Simulation summary

formula; symmetry; functional; result
Ba2IrBiN; P4/mmm, No. 123; r²SCAN+rVV10; "Vzz at the Ba nucleus 12.4 ×10²¹ V/m²; EFG asymmetry (Ba) 0.34; size of the Ba NMR quadrupolar coupling CQ 70.8 MHz; highest ν_NQR(Ba) 36.1 MHz; Vzz at the Bi nucleus 94.0 ×10²¹ V/m²; EFG asymmetry (Bi) 0.00"
C17H12FNO3; P2_1, No. 4; r²SCAN+rVV10; "Vzz at the N nucleus -8.91 ×10²¹ V/m²; EFG asymmetry (N) 0.11; size of the N NMR quadrupolar coupling CQ 4.40 MHz; highest ν_NQR(N) 3.42 MHz; Vzz at the F nucleus 27.1 ×10²¹ V/m²; EFG asymmetry (F) 0.17"
Y2Ni2Se; R-3m, No. 166; r2SCAN; "Vzz at the Se nucleus 1.09 ×10²¹ V/m²; EFG asymmetry (Se) 0.00"
Sr2AcSbO6; P2_1/c, No. 14; r2SCAN; "Vzz at the Sb nucleus -1.78 ×10²¹ V/m²; EFG asymmetry (Sb) 0.90; size of the Sb NMR quadrupolar coupling CQ 23.4 MHz; highest ν_NQR(Sb) 6.28 MHz"
La5Ru2In; I4/mcm, No. 140; r2SCAN; "Vzz at the Ru nucleus -2.18 ×10²¹ V/m²; EFG asymmetry (Ru) 0.89; size of the Ru NMR quadrupolar coupling CQ 24.3 MHz; highest ν_NQR(Ru) 6.54 MHz; Vzz at the In nucleus -6.73 ×10²¹ V/m²; EFG asymmetry (In) 0.00"
YNiCu2Ga; Imm2, No. 44; r2SCAN; "Vzz at the Ga nucleus -3.19 ×10²¹ V/m²; EFG asymmetry (Ga) 0.78; size of the Ga NMR quadrupolar coupling CQ 13.2 MHz; highest ν_NQR(Ga) 7.24 MHz"
Fe2Pd4Au3; C2/m, No. 12; r2SCAN; "Vzz at the Fe nucleus 3.15 ×10²¹ V/m²; EFG asymmetry (Fe) 0.48"
h-Fe7C3; -; r2SCAN; "Vzz at the C nucleus -0.75 ×10²¹ V/m²; EFG asymmetry (C) 0.71"
Mg2TiRh4Ga; P4/mmm; r2SCAN; "Vzz at the Ti nucleus -0.05 ×10²¹ V/m²; EFG asymmetry (Ti) 0.00; size of the Ti NMR quadrupolar coupling CQ 0.302 MHz; highest ν_NQR(Ti) 0.065 MHz; Vzz at the Rh nucleus -2.82 ×10²¹ V/m²; EFG asymmetry (Rh) 0.99"
SrUO3; Pnma; r²SCAN+U; "Vzz at the Sr nucleus -6.01 ×10²¹ V/m²; EFG asymmetry (Sr) 0.43; size of the Sr NMR quadrupolar coupling CQ 44.3 MHz; highest ν_NQR(Sr) 7.28 MHz"
KHoP4O12; C2/c, No. 15; r2SCAN; "Vzz at the K nucleus -1.50 ×10²¹ V/m²; EFG asymmetry (K) 0.34; size of the K NMR quadrupolar coupling CQ 2.18 MHz; highest ν_NQR(K) 1.11 MHz"
CH3CsN2O; P2_12_12_1, No. 19; r²SCAN+rVV10; "Vzz at the O nucleus -12.4 ×10²¹ V/m²; EFG asymmetry (O) 0.96; size of the O NMR quadrupolar coupling CQ 7.65 MHz; highest ν_NQR(O) 2.04 MHz"
Zr2Pt9Sb; P4/mmm, No. 123; r2SCAN; "Vzz at the Zr nucleus -0.49 ×10²¹ V/m²; EFG asymmetry (Zr) 0.00; size of the Zr NMR quadrupolar coupling CQ 2.09 MHz; highest ν_NQR(Zr) 0.628 MHz; Vzz at the Sb nucleus 6.04 ×10²¹ V/m²; EFG asymmetry (Sb) 0.00"
Ra2CaC6O6N6; R-3; r2SCAN; "Vzz at the C nucleus 3.08 ×10²¹ V/m²; EFG asymmetry (C) 0.17; Vzz at the O nucleus 12.2 ×10²¹ V/m²; EFG asymmetry (O) 0.94; size of the O NMR quadrupolar coupling CQ 7.55 MHz; highest ν_NQR(O) 2.02 MHz"
La2YPdPt2Sn3; Amm2, No. 38; r2SCAN; "Vzz at the La nucleus 4.63 ×10²¹ V/m²; EFG asymmetry (La) 0.72; size of the La NMR quadrupolar coupling CQ 23.1 MHz; highest ν_NQR(La) 4.67 MHz; Vzz at the Y nucleus 3.11 ×10²¹ V/m²; EFG asymmetry (Y) 0.11"
AmVO4; Fddd, No. 70; r2SCAN; "Vzz at the V nucleus -3.96 ×10²¹ V/m²; EFG asymmetry (V) 0.30; size of the V NMR quadrupolar coupling CQ 4.98 MHz; highest ν_NQR(V) 1.06 MHz; Vzz at the O nucleus 2.08 ×10²¹ V/m²; EFG asymmetry (O) 0.70"
SrLaIn2; P4/mmm, No. 123; r2SCAN; "Vzz at the Sr nucleus 1.27 ×10²¹ V/m²; EFG asymmetry (Sr) 0.00; size of the Sr NMR quadrupolar coupling CQ 9.40 MHz; highest ν_NQR(Sr) 1.57 MHz; Vzz at the La nucleus -4.21 ×10²¹ V/m²; EFG asymmetry (La) 0.00"
KVCl4; I4_1/amd, No. 141; r²SCAN+U+rVV10; "Vzz at the K nucleus -0.24 ×10²¹ V/m²; EFG asymmetry (K) 0.00; size of the K NMR quadrupolar coupling CQ 0.348 MHz; highest ν_NQR(K) 0.174 MHz; Vzz at the V nucleus -1.37 ×10²¹ V/m²; EFG asymmetry (V) 0.00"
CdNiIO6; P-31c, No. 163; r2SCAN; "Vzz at the Cd nucleus -5.13 ×10²¹ V/m²; EFG asymmetry (Cd) 0.45; Vzz at the Ni nucleus -9.35 ×10²¹ V/m²; EFG asymmetry (Ni) 0.05; size of the Ni NMR quadrupolar coupling CQ 36.6 MHz; highest ν_NQR(Ni) 18.3 MHz"
NaLiMoO4; Cmcm, No. 63; r2SCAN; "Vzz at the Na nucleus 0.51 ×10²¹ V/m²; EFG asymmetry (Na) 0.31; size of the Na NMR quadrupolar coupling CQ 1.28 MHz; highest ν_NQR(Na) 0.649 MHz; Vzz at the Li nucleus -0.20 ×10²¹ V/m²; EFG asymmetry (Li) 0.03"
ZnMoTeO6; P2_12_12, No. 18; r²SCAN+rVV10; "Vzz at the Zn nucleus -3.15 ×10²¹ V/m²; EFG asymmetry (Zn) 0.70; size of the Zn NMR quadrupolar coupling CQ 9.30 MHz; highest ν_NQR(Zn) 2.59 MHz; Vzz at the Mo nucleus -9.60 ×10²¹ V/m²; EFG asymmetry (Mo) 0.60"
RbAgH2; I-42d, No. 122; r2SCAN; "Vzz at the Rb nucleus 0.48 ×10²¹ V/m²; EFG asymmetry (Rb) 0.00; size of the Rb NMR quadrupolar coupling CQ 1.56 MHz; highest ν_NQR(Rb) 0.782 MHz; Vzz at the Ag nucleus 1.52 ×10²¹ V/m²; EFG asymmetry (Ag) 0.00"
LaYFe2Si4; Pm; r2SCAN; "Vzz at the La nucleus 2.68 ×10²¹ V/m²; EFG asymmetry (La) 0.74; size of the La NMR quadrupolar coupling CQ 13.3 MHz; highest ν_NQR(La) 2.69 MHz; Vzz at the Y nucleus 2.19 ×10²¹ V/m²; EFG asymmetry (Y) 0.51"
CaMgPtGa; C2/m, No. 12; r2SCAN; "Vzz at the Ca nucleus 3.09 ×10²¹ V/m²; EFG asymmetry (Ca) 0.92; size of the Ca NMR quadrupolar coupling CQ 3.04 MHz; highest ν_NQR(Ca) 0.593 MHz; Vzz at the Mg nucleus 1.85 ×10²¹ V/m²; EFG asymmetry (Mg) 0.70"
VAl8; I4/mmm, No. 139; r2SCAN; "Vzz at the V nucleus 1.87 ×10²¹ V/m²; EFG asymmetry (V) 0.29; size of the V NMR quadrupolar coupling CQ 2.35 MHz; highest ν_NQR(V) 0.500 MHz"
BaPb2Sb2; R-3m, No. 166; r²SCAN+rVV10; "Vzz at the Ba nucleus 0.10 ×10²¹ V/m²; EFG asymmetry (Ba) 0.00; size of the Ba NMR quadrupolar coupling CQ 0.599 MHz; highest ν_NQR(Ba) 0.299 MHz; Vzz at the Pb nucleus -2.63 ×10²¹ V/m²; EFG asymmetry (Pb) 0.00"
Cu12Sb3AsS16; Amm2, No. 38; r2SCAN; "Vzz at the As nucleus -0.47 ×10²¹ V/m²; EFG asymmetry (As) 0.74; size of the As NMR quadrupolar coupling CQ 3.51 MHz; highest ν_NQR(As) 1.91 MHz"
BaBe2H6; C2/c, No. 15; r2SCAN; "Vzz at the Ba nucleus 3.96 ×10²¹ V/m²; EFG asymmetry (Ba) 0.53; size of the Ba NMR quadrupolar coupling CQ 22.6 MHz; highest ν_NQR(Ba) 11.8 MHz; Vzz at the Be nucleus -0.36 ×10²¹ V/m²; EFG asymmetry (Be) 0.94"
Rh6IrPd; P4/mmm, No. 123; r2SCAN; "Vzz at the Pd nucleus -0.43 ×10²¹ V/m²; EFG asymmetry (Pd) 0.00; size of the Pd NMR quadrupolar coupling CQ 6.78 MHz; highest ν_NQR(Pd) 2.04 MHz"
FrBaVSe4; P2_1/m, No. 11; r²SCAN+rVV10; "Vzz at the Fr nucleus 7.95 ×10²¹ V/m²; EFG asymmetry (Fr) 0.43; Vzz at the Ba nucleus 6.75 ×10²¹ V/m²; EFG asymmetry (Ba) 0.71; size of the Ba NMR quadrupolar coupling CQ 38.5 MHz; highest ν_NQR(Ba) 20.8 MHz"
Na3TaSe2S2; Fmm2, No. 42; r²SCAN+rVV10; "Vzz at the Ta nucleus -4.52 ×10²¹ V/m²; EFG asymmetry (Ta) 0.96; size of the Ta NMR quadrupolar coupling CQ 346 MHz; highest ν_NQR(Ta) 66.8 MHz; Vzz at the Se nucleus -3.47 ×10²¹ V/m²; EFG asymmetry (Se) 0.42"
K2NaPaO4; P2/m, No. 10; r2SCAN; "Vzz at the Na nucleus -0.97 ×10²¹ V/m²; EFG asymmetry (Na) 0.80; size of the Na NMR quadrupolar coupling CQ 2.43 MHz; highest ν_NQR(Na) 1.34 MHz; Vzz at the Pa nucleus 51.5 ×10²¹ V/m²; EFG asymmetry (Pa) 0.46"